First-principles data

When monoclinic NbS2Cl2 (No. 12) is calculated with the study of doping limits (r2SCAN+rVV10, against HSE06's band edges), the p-type doping limit above the valence-band top is -1.04 eV and the n-type doping limit below the conduction-band bottom is 0.15 eV.
We ran the study of doping limits (r2SCAN+rVV10, against HSE06's band edges) on tetragonal GaLiGeSe4 (No. 82) and found that its p-type doping limit above the valence-band top is 0.73 eV, its n-type doping limit below the conduction-band bottom is 0.93 eV and its lower doping limit is 0.73 eV.
When SrCa3Se4 (Pm-3m) is calculated with the study of doping limits (r2SCAN+rVV10, against HSE06's band edges), the p-type doping limit above the valence-band top is -0.48 eV, the n-type doping limit below the conduction-band bottom is -1.19 eV and the higher doping limit is -0.48 eV.
When K3TaNb2O9 (Cmm2) is calculated with the study of doping limits (r2SCAN, against HSE06's band edges), the p-type doping limit above the valence-band top is 0.98 eV and the n-type doping limit below the conduction-band bottom is -1.18 eV.
We ran the study of doping limits (r2SCAN, against HSE06's band edges) on rhombohedral Ir2Sc2Ca3Sr3O12 (No. 155) and found that its p-type doping limit above the valence-band top is -1.07 eV and its n-type doping limit below the conduction-band bottom is 2.98 eV.
When trigonal Zn5I2O12 (No. 149) is calculated with the study of doping limits (r2SCAN, against HSE06's band edges), the p-type doping limit above the valence-band top is 1.74 eV, the n-type doping limit below the conduction-band bottom is 0.34 eV and the lower doping limit is 0.34 eV.
When tetragonal AlCdMgAgTe4 (No. 82) is calculated with the study of doping limits (r2SCAN, against HSE06's band edges), the p-type doping limit above the valence-band top is 0.51 eV, the n-type doping limit below the conduction-band bottom is 0.56 eV and the lower doping limit is 0.51 eV.
We ran the study of doping limits (r2SCAN, against HSE06's band edges) on CuAl3TeS4 (P1) and found that its p-type doping limit above the valence-band top is 1.04 eV, its n-type doping limit below the conduction-band bottom is 1.19 eV and its lower doping limit is 1.04 eV.
When cubic CaB6 (No. 221) is calculated with the study of doping limits (r2SCAN+rVV10, against HSE06's band edges), the p-type doping limit above the valence-band top is -1.46 eV and the n-type doping limit below the conduction-band bottom is -2.36 eV.
We ran the study of doping limits (r2SCAN, against HSE06's band edges) on In3Ga5O9N2 (P3m1) and found that its p-type doping limit above the valence-band top is 2.53 eV and its n-type doping limit below the conduction-band bottom is -0.89 eV.
We ran the study of doping limits (r2SCAN, against HSE06's band edges) on rhombohedral In3LuO6 (No. 155) and found that its p-type doping limit above the valence-band top is 0.94 eV and its n-type doping limit below the conduction-band bottom is -1.56 eV.
We ran the study of doping limits (r2SCAN, against HSE06's band edges) on rhombohedral Nb3TiO6 (No. 148) and found that its p-type doping limit above the valence-band top is -0.13 eV and its n-type doping limit below the conduction-band bottom is -0.37 eV.
When triclinic Al14Sr12O33 (No. 1) is calculated with the study of doping limits (r2SCAN, against HSE06's band edges), the p-type doping limit above the valence-band top is 2.02 eV and the n-type doping limit below the conduction-band bottom is -0.72 eV.
We ran the study of doping limits (r2SCAN, against HSE06's band edges) on orthorhombic BeZnSe2 (No. 31) and found that its p-type doping limit above the valence-band top is -0.77 eV and its n-type doping limit below the conduction-band bottom is 0.97 eV.
We ran the study of doping limits (r2SCAN, against HSE06's band edges) on Ra2SnO4 (I4/mmm) and found that its p-type doping limit above the valence-band top is 0.82 eV and its n-type doping limit below the conduction-band bottom is -0.26 eV.
When MgO2 (Pa-3) is calculated with the study of doping limits (r2SCAN, against HSE06's band edges), the p-type doping limit above the valence-band top is -0.49 eV.